Formula & Method & Remark & Result \\
\hline
AlAs0.625P0.375/AlAs0.875P0.125 on GaAs(110) & HSE06 + SOC & - & band offset CBM(second layer) − CBM(first layer) 0.080 eV; band offset VBM(first layer) − VBM(second layer) -0.079 eV; computed energy gap of the first layer 1.986 eV; computed energy gap of the second layer 1.987 eV \\
Al$_{0.5625}$Ga$_{0.4375}$As$_{0.6875}$P$_{0.3125}$/GaAs heterojunction, coherently strained to (001)-oriented GaAs & HSE06 + SOC & - & band offset CBM(second layer) − CBM(first layer) -0.165 eV; band offset VBM(first layer) − VBM(second layer) -0.421 eV; computed energy gap of the first layer 1.890 eV; computed energy gap of the second layer 1.304 eV \\
GaP/Al0.125Ga0.875P0.875Sb0.125 on GaP(001) & HSE06 + SOC & - & band offset CBM(second layer) − CBM(first layer) -0.164 eV; band offset VBM(first layer) − VBM(second layer) -0.401 eV; computed energy gap of the first layer 2.218 eV; computed energy gap of the second layer 1.653 eV \\
In$_{0.625}$Ga$_{0.375}$As$_{0.875}$P$_{0.125}$/In$_{x}$Ga$_{1-x}$As (x = 0.5) heterojunction, coherently strained to (110)-oriented In$_{0.5625}$Al$_{0.4375}$As & HSE06 + SOC & - & band offset CBM(second layer) − CBM(first layer) -0.007 eV; band offset VBM(first layer) − VBM(second layer) -0.037 eV; computed energy gap of the first layer 0.647 eV; computed energy gap of the second layer 0.602 eV \\
In$_{0.125}$Al$_{0.875}$As$_{0.5625}$Sb$_{0.4375}$/In$_{x}$Al$_{1-x}$As (x = 0.625) heterojunction, coherently strained to (110)-oriented InP & HSE06 + SOC & - & band offset CBM(second layer) − CBM(first layer) -0.490 eV; band offset VBM(first layer) − VBM(second layer) 0.169 eV; computed energy gap of the first layer 1.482 eV; computed energy gap of the second layer 1.162 eV \\
In$_{0.4375}$Al$_{0.375}$Ga$_{0.1875}$As$_{0.875}$Sb$_{0.125}$/GaSb heterojunction, coherently strained to (110)-oriented GaSb & HSE06 + SOC & - & band offset CBM(second layer) − CBM(first layer) 0.667 eV; band offset VBM(first layer) − VBM(second layer) -0.534 eV; computed energy gap of the first layer 0.461 eV; computed energy gap of the second layer 0.593 eV \\
In0.8125Al0.125Ga0.0625As/AlAs0.1875Sb0.8125 on InAs(001) & HSE06 + SOC & - & band offset CBM(second layer) − CBM(first layer) 1.136 eV; band offset VBM(first layer) − VBM(second layer) -0.136 eV; computed energy gap of the first layer 0.472 eV; computed energy gap of the second layer 1.472 eV \\
LaGa0.25Sc0.75O3/SrTiO3 on SrTiO3(001) & a dielectric-dependent hybrid + SOC & this method failed a lab check: barrier for electrons & band offset CBM(second layer) − CBM(first layer) -2.764 eV \\